Computed values

Formula	Case	Functional	Remark	Result
half-OH, half-H terminated Si(100)-(2×1) surface (one of each per dimer, every OH on the same side of the row) with Cl in place of 2.5 OH per nm²	reaction OH(surface) + 1/2 Cl2(g) → Cl(surface) + 1/2 O2(g) + 1/2 H2(g), 1.18 nm^2 surface supercell	RPBE//r2SCAN+rVV10	r2SCAN+rVV10 missed its lab check on metals	mean ΔE_rxn from zero up to this coverage 1.27 eV
otherwise clean, siloxane-terminated (0001) surface of α-quartz SiO2 at an adsorbed HCl coverage of 3.5 nm⁻²	reaction HCl(g) → HCl(surface, split or whole), 1.44 nm^2 surface supercell	HSE06//r2SCAN+rVV10	not checked against measurements; a rebuilt layer, which a real surface needn't reach	mean ΔE_rxn from zero up to this coverage -0.52 eV; mean energy change of the reaction on going from 2.8 nm⁻² to this coverage -0.40 eV
Pt(111) + 3.7 I/nm² (adsorbed on the bare surface)	reaction I(g) → I(surface), 0.80 nm^2 surface supercell	r2SCAN+rVV10	this method missed its lab check; r2SCAN+rVV10's magnetism here may be an artefact	mean ΔE_rxn from zero up to this coverage -2.98 eV
TiN(100), starting from the clean surface, with 8.4 N per nm² each exchanged for 3 F	reaction N(surface) + 3/2 F2(g) → 3 F(surface) + 1/2 N2(g), 0.71 nm^2 surface supercell	r2SCAN+rVV10	not checked against measurements; a rebuilt layer, which a real surface needn't reach	mean ΔE_rxn from zero up to this coverage -10.85 eV